Simulation summary

compound & space group & system & method & remark & result \\
\hline
HfTiSi2 & Pmc21, No. 26 & (010) slab, 10.2 Å film & GGA-PBEsol & - & density of electronic states g(E) within roughly 0.2 eV on either side of the Fermi level 0.690 states/eV per atom \\
1T-titanium(IV) selenide & P-3m1, No. 164 & two-dimensional structure, 1 layer & GGA-PBEsol & - & density of electronic states g(E) within roughly 0.2 eV on either side of the Fermi level 0.306 states/eV per atom \\
SnCuO2 & P4mm, No. 99 & two-dimensional structure, 3 layers & DFT-LDA & doubtful & density of electronic states g(E) within roughly 0.2 eV on either side of the Fermi level 0.469 states/eV per atom \\
TaW & - & film with its surfaces parallel to the (100) planes, about 8 Å thick, with Mo for the outermost Ta & GGA-PBEsol & - & density of electronic states g(E) within roughly 0.2 eV on either side of the Fermi level 1.210 states/eV per atom \\
HfZrSe2Te2 & Cm, No. 8 & two-dimensional structure, 2 layers & DFT-LDA & - & density of electronic states g(E) within roughly 0.2 eV on either side of the Fermi level 0.219 states/eV per atom \\
eta-AuSn4 & Ccce & (001) surface, 12.9 Å film & GGA-PBEsol & - & density of electronic states g(E) within roughly 0.2 eV on either side of the Fermi level 0.485 states/eV per atom \\
CdZnNF & P3m1 & (11-20) surface, 8.5 Å film & GGA-PBEsol & - & density of electronic states g(E) within roughly 0.2 eV on either side of the Fermi level 0.174 states/eV per atom \\
RuAl & P213 & (001) surface, 7.1 Å film & DFT-LDA & - & density of electronic states g(E) within roughly 0.2 eV on either side of the Fermi level 0.898 states/eV per atom \\
NbSn2 & Fddd, No. 70 & (010) slab, 5.0 Å film & r2SCAN+rVV10 & - & density of electronic states g(E) within roughly 0.2 eV on either side of the Fermi level 0.694 states/eV per atom \\
SnMoSSe3 & Cm, No. 8 & two-dimensional structure, 2 layers & PBE+D3(BJ) & doubtful & density of electronic states g(E) within roughly 0.2 eV on either side of the Fermi level 0.390 states/eV per atom \\
Ba2GeSi & Amm2, No. 38 & (010) slab, 7.5 Å film & AM05 & - & density of electronic states g(E) within roughly 0.2 eV on either side of the Fermi level 0.804 states/eV per atom \\
AgAl4 & R-3m, No. 166 & - & GGA-PBEsol & - & density of electronic states g(E) within roughly 0.2 eV on either side of the Fermi level 0.320 states/eV per atom \\
YSn3 & Pm-3m, No. 221 & (111) slab, 5.3 Å film & DFT-LDA & doubtful & density of electronic states g(E) within roughly 0.2 eV on either side of the Fermi level 0.527 states/eV per atom \\
NbSnS2Se2 & Cm, No. 8 & two-dimensional structure, 2 layers & PW91 & - & density of electronic states g(E) within roughly 0.2 eV on either side of the Fermi level 0.429 states/eV per atom \\
WIrO4 & Cmmm, No. 65 & - & WC & - & density of electronic states g(E) within roughly 0.2 eV on either side of the Fermi level 0.292 states/eV per atom \\
PtInGa & F-43m, No. 216 & (110) slab, 11.1 Å film & WC & doubtful & density of electronic states g(E) within roughly 0.2 eV on either side of the Fermi level 0.484 states/eV per atom \\
NbPSe & Immm & - & GGA-PBE & - & density of electronic states g(E) within roughly 0.2 eV on either side of the Fermi level 0.466 states/eV per atom \\
orthorhombic iridium monosilicide & - & (100) slab, 11.1 Å film & DFT-LDA & - & density of electronic states g(E) within roughly 0.2 eV on either side of the Fermi level 0.628 states/eV per atom \\
RuCoSi2 & - & film with its surfaces parallel to the (001) planes, about 9 Å thick, with Ir for the outermost Ru & DFT-LDA & - & density of electronic states g(E) within roughly 0.2 eV on either side of the Fermi level 0.579 states/eV per atom \\
ZrTiCoSi2 & I-4m2, No. 119 & (100) slab, 5.6 Å film & GGA-PBEsol & doubtful & density of electronic states g(E) within roughly 0.2 eV on either side of the Fermi level 0.862 states/eV per atom; maximum local spin moment 0.403 μ_B \\
VAl & P4/mmm, No. 123 & (110) slab, 11.3 Å film & GGA-PBE & - & density of electronic states g(E) within roughly 0.2 eV on either side of the Fermi level 0.719 states/eV per atom \\
aluminium arsenide & - & film with its surfaces parallel to the (11-20) planes, about 9 Å thick & GGA-PBEsol & - & density of electronic states g(E) within roughly 0.2 eV on either side of the Fermi level 0.249 states/eV per atom \\
NbW & Cmmm, No. 65 & (100) slab, 9.6 Å film & GGA-PBE & - & density of electronic states g(E) within roughly 0.2 eV on either side of the Fermi level 1.236 states/eV per atom \\
Cd & I4/mmm & - & r²SCAN & - & density of electronic states g(E) within roughly 0.2 eV on either side of the Fermi level 0.297 states/eV per atom; avg. Fermi velocity v_F 14.62 10⁵ m/s \\
ZrTi2N3 & Immm, No. 71 & (010) slab, 8.7 Å film & GGA-PBEsol & - & density of electronic states g(E) within roughly 0.2 eV on either side of the Fermi level 0.482 states/eV per atom \\
TiNbAlC & P63mc, No. 186 & - & GGA-PBE & - & density of electronic states g(E) within roughly 0.2 eV on either side of the Fermi level 0.350 states/eV per atom; G_VRH 115.0 GPa; E_VRH 278.0 GPa; c11 315.8 GPa; c12 85.95 GPa; c13 89.22 GPa \\
TaNb2N3 & - & (10-10) film, about 7 Å thick ({11-20} on the underlying hexagonal axes), with C for the outermost N & GGA-PBE & - & density of electronic states g(E) within roughly 0.2 eV on either side of the Fermi level 0.593 states/eV per atom \\
HfZr2N3 & Immm, No. 71 & (001) slab, 14.4 Å film & GGA-PBEsol & - & density of electronic states g(E) within roughly 0.2 eV on either side of the Fermi level 0.380 states/eV per atom \\
ZrNb3 & Cmmm, No. 65 & (010) slab, 7.2 Å film & GGA-PBEsol & - & density of electronic states g(E) within roughly 0.2 eV on either side of the Fermi level 1.443 states/eV per atom \\
Ti2ZnSi & Pmmm & - & GGA-PBE & - & density of electronic states g(E) within roughly 0.2 eV on either side of the Fermi level 0.770 states/eV per atom \\
Sc2VN3 & P-3m1, No. 164 & - & DFT-LDA & - & density of electronic states g(E) within roughly 0.2 eV on either side of the Fermi level 0.270 states/eV per atom \\
NbRu2Al & P4/mmm & (110) surface, 4.3 Å film & GGA-PBEsol & - & density of electronic states g(E) within roughly 0.2 eV on either side of the Fermi level 0.901 states/eV per atom \\